With r2SCAN+rVV10, we obtain for SnCa5Li10Si4S20 (I222) a net magnetic moment μ of 0.00 μB per atom. Calculations on the (11-20) surface of TbPt3H (R3m) with r2SCAN meta-GGA (remark: on (11−20), next to Pt and Tb) yield an energy of dissociatively adsorbed CH4 with adjacent fragments, using the r²SCAN functional of -0.03 eV. Calculations on OsW7O24 (P1) with HSE06 hybrid DFT yield a V/N of 13.7 Å3/atom. With r2SCAN+rVV10, we obtain for Li2GeSe3 (Cmc2_1) a D_calc of 3.78 g/cc, a decomposition energy (negative if stable) of 16 meV per atom and a cohesive energy (E_coh) of 3.44 eV/atom. Calculations on a (331)-oriented surface of cubic HfO2 with r2SCAN meta-GGA yield a surface energy γ of 1.29 J/m^2. With r2SCAN meta-GGA, we obtain for Ti2Hf2Au2N3 (P-3m1) (no spin) a D_calc of 12.39 g/cc, a cohesive energy (E_coh) of 6.20 eV/atom and an electronic DOS g(E_F) of 0.669 per eV per atom. Calculations on Fe9Al2B9 (Cmcm) (element: Al) with r2SCAN meta-GGA yield a γ (most stable face and termination) of 1.14 J/m^2, a work function ϕ of the energetically favoured termination of the easiest-to-form crystal face of 4.05 eV and a plan-view Al share of the lowest-surface-energy plane of 89 %. With r2SCAN meta-GGA, we obtain for Co3BeGe2 (Amm2) a formation enthalpy of 0.02 eV/atom. With HSE06 hybrid DFT, we obtain for VNiLiO4 (Imma) a theoretical minimum direct energy gap of 4.06 eV. With r2SCAN meta-GGA, we obtain for L12 GaFe3 (Pm-3m) a formation enthalpy of -0.12 eV/atom. Calculations on fluorite-type MgF2 with r2SCAN meta-GGA yield a K_0 of 120 GPa. Experiment gives MgF2 (tetragonal, P42/mnm) a bulk modulus of 101.32 GPa. Calculations on Pd2La3KTe3 (P-3m1) with r2SCAN+rVV10 yield a net magnetic moment μ of 0.00 μB per atom. Calculations on Ni5Nb4O15 (P-3) with HSE06 hybrid DFT yield a net magnetic moment μ of 0.00 μB per atom. Calculations on NaY3N3 (P4/mmm) with r2SCAN meta-GGA (remark: the magnetic order is undecided) yield a largest atomic magnetic moment of 0.05 μB, a μ_0M of 0.07 T and a magnitude of the spin polarisation P at the Fermi energy of 15 %. With r2SCAN+rVV10, we obtain for Cd30SiSe32 (P-43m) a net magnetic moment μ of 0.00 μB per atom. With r2SCAN meta-GGA, we obtain for Al6ZnOs4Si (C2) a theoretical E_gap of 0.57 eV. With r2SCAN meta-GGA, we obtain for Ti4NbN5 (I4/m) a D_calc of 6.04 g/cc, a decomposition energy (negative if stable) of 39 meV per atom, a cohesive energy (E_coh) of 6.69 eV/atom and an electronic DOS g(E_F) of 0.35 per eV per atom. Calculations on a (0001)-oriented surface of AlGaTi3C2 (P3m1) with r2SCAN meta-GGA yield a surface energy γ of 1.01 J/m^2. With r2SCAN+U+rVV10, we obtain for a (001)-oriented surface of NiHN3O9 (Pc) a surface energy γ of 0.33 J/m^2. Calculations on Sc2Zr2Tl4C3 (P-3m1) with r2SCAN meta-GGA yield a V/N of 19.2 Å3/atom. With r2SCAN meta-GGA, we obtain for NiZr3 (I-42m) a D_calc of 7.02 g/cc, a decomposition energy (negative if stable) of 53 meV per atom, a cohesive energy (E_coh) of 5.61 eV/atom and an electronic DOS g(E_F) of 1.18 per eV per atom. Calculations on Sn3WTe5 (Pc) (start: r²SCAN) with G₀W₀@r2SCAN yield a minimum direct band gap E_g (G0W0 on r2SCAN) of 0.95 eV and a lowest direct bandgap relative to the fundamental bandgap (one-shot GW from r2SCAN) of 0.08 eV. With r2SCAN+rVV10, we obtain for D022 NbAl3 (I4/mmm) a G-modulus of 116 GPa and a modulus of elasticity of 273 GPa. Calculations on V2AgLuO7 (C2) with HSE06 hybrid DFT yield a formation enthalpy of -2.48 eV/atom.